Calculated properties

Compound; Case; Functional; Remark; Result
regular Si-Si bond with added 2 H near the interface of SiO2 on Si0.75Ge0.25(001) strained to Si; 1.5 Å deep in Si0.75Ge0.25, measured from interface 1; HSE06; "one site in one model; one charge is only metastable; this method missed its lab check"; ε(+2/+1) − E_VBM, Si0.75Ge0.25 -1.10 eV
Au replacing Si near the interface of HfO2 over SiO2 on Si0.75Ge0.25(001) strained to the Si lattice; 3.0 Å into the Si0.75Ge0.25 from interface 1, its upper (001) face against SiO2; TASK; "one site in one model; one charge is only metastable"; "ε(+1/0) − E_VBM, Si0.75Ge0.25 -0.26 eV; ε(-1/-2) − E_VBM, Si0.75Ge0.25 1.01 eV"